Computed values

crystal  symmetry  system  functional  result
SrNiOTe  Cmcm  at 6 GPa  DFT-PBEsol  longest distance from Sr to its first shell of neighbours 2.481 Å; change in volume -9.269 %
Ti₃SrBa₂O₉  Cmmm, #65  at 5 GPa  DFT-r2SCAN  longest distance from Sr to its first shell of neighbours 2.785 Å; change in volume -2.548 %
CuPbSrO₃  Imm2, #44  at 5 GPa  DFT-PBEsol  longest distance from Sr to its first shell of neighbours 2.595 Å; change in volume -4.195 %
TiHfSr₂O₆  Pmm2, #25  -1.5% biaxial strain in the (001) plane  DFT-r2SCAN  longest distance from Sr to its first shell of neighbours 3.075 Å; strain normal to the (001) plane 1.315 %
Sn₂ZrSr₃O₉  Cmmm, #65  -  DFT-PBEsol  longest distance from Sr to its first shell of neighbours 2.935 Å
Ca₂Sr₂As₂O  Cmm2, #35  +1% biaxial strain in the (100) plane  DFT-r2SCAN  longest distance from Sr to its first shell of neighbours 2.780 Å; strain normal to the (100) plane -0.558 %
Ti₂SrBaO₆  Amm2, #38  -  DFT-PBEsol  longest distance from Sr to its first shell of neighbours 2.911 Å
SrCaSi  Pnma  -1% biaxial strain in the (001) plane  DFT-r2SCAN  longest distance from Sr to its first shell of neighbours 3.788 Å; strain normal to the (001) plane 0.771 %